DFT results

When orthorhombic GaCdSbS in Pmn2_1, no. 31 is calculated with r2SCAN+rVV10, the ρ is 5.24 g/cm3, the formation energy with respect to competing phases is 17 meV per atom and the energy of cohesion is 3.04 eV/atom.

We ran r2SCAN+rVV10 on rhombohedral Ba2PBr in R-3m, no. 166 and found that its ρ is 4.35 g/cm3, its formation energy with respect to competing phases is -63 meV per atom and its energy of cohesion is 4.22 eV/atom. In the lab, Ba2PBr (R-3m) shows a density of 4.33 g/cm³ (anti-α-NaFeO2 type).

When tetragonal Al4FeY2Ge2 in I4/mmm, no. 139 is calculated with r²SCAN, the ρ is 4.84 g/cm3, the formation energy with respect to competing phases is -19 meV per atom, the energy of cohesion is 4.48 eV/atom and the DOS(EF) is 0.36 per eV per atom.

We ran r2SCAN+rVV10 on orthorhombic SrNaAsS4 in Ama2, no. 40 and found that its ρ is 3.04 g/cm3, its formation energy with respect to competing phases is -25 meV per atom and its energy of cohesion is 3.78 eV/atom.

We ran r²SCAN on trigonal Zn2CaN2 in P-3m1, no. 164 and found that its ρ is 5.39 g/cm3, its formation energy with respect to competing phases is -95 meV per atom and its energy of cohesion is 3.47 eV/atom.

When Tc3Co in P63/mmc is calculated with r²SCAN, the ρ is 11.13 g/cm3, the formation energy with respect to competing phases is -1 meV per atom, the energy of cohesion is 5.87 eV/atom and the DOS(EF) is 0.78 per eV per atom.

When orthorhombic CuAsS in Pbcn, no. 60 is calculated with r²SCAN, the ρ is 4.90 g/cm3, the formation energy with respect to competing phases is 7 meV per atom and the energy of cohesion is 3.47 eV/atom. Experimentally, CuAsS (lautite, Pna21) has a density of 4.9 g/cm³.

We ran r2SCAN+rVV10 on orthorhombic SbHPOCl3F6 in Pnma, no. 62 and found that its ρ is 2.85 g/cm3, its formation energy with respect to competing phases is 100 meV per atom and its energy of cohesion is 3.53 eV/atom.

When Sn2Te3 in R-3m is calculated with r2SCAN+rVV10, the ρ is 6.50 g/cm3, the formation energy with respect to competing phases is 0 meV per atom, the energy of cohesion is 3.12 eV/atom and the DOS(EF) is 0.45 per eV per atom.

We ran r2SCAN+rVV10 on orthorhombic MgSeO3 in Pnma, no. 62 and found that its ρ is 4.48 g/cm3, its formation energy with respect to competing phases is 17 meV per atom and its energy of cohesion is 4.43 eV/atom.

When orthorhombic Co2Dy3Si3 in Cmcm, no. 63 is calculated with r²SCAN, the ρ is 7.91 g/cm3, the formation energy with respect to competing phases is 29 meV per atom and the DOS(EF) is 0.32 per eV per atom.

We ran r2SCAN+U on orthorhombic Mn2SrF6 in Pbcn, no. 60 and found that its ρ is 4.06 g/cm3 and its formation energy with respect to competing phases is 12 meV per atom.

We ran r2SCAN+rVV10 on monoclinic As2Se3 and found that its ρ is 4.91 g/cm3, its formation energy with respect to competing phases is -34 meV per atom and its energy of cohesion is 2.97 eV/atom. Experiment gives it a density of 4.85 g/cm³ (monoclinic, single crystal, 293 K). Experiment gives As2Se3 (phase not stated) a cohesive energy of 2.93 eV per atom (heats of formation).

When dimorphite (As4S3) is calculated with r2SCAN+D4, the ρ is 3.55 g/cm3 and the formation energy with respect to competing phases is 12 meV per atom. As measured, As4S3 (Pnma) has a density of 3.51 g/cm³ (dimorphite I).

When orthorhombic Pt2MoSi3 in Pmc2_1, no. 26 is calculated with r²SCAN, the ρ is 10.73 g/cm3, the formation energy with respect to competing phases is -13 meV per atom, the energy of cohesion is 5.81 eV/atom and the DOS(EF) is 0.18 per eV per atom.

When ZnAl2Se2S2 in C2 is calculated with r²SCAN, the ρ is 3.59 g/cm3, the formation energy with respect to competing phases is 9 meV per atom and the energy of cohesion is 3.89 eV/atom.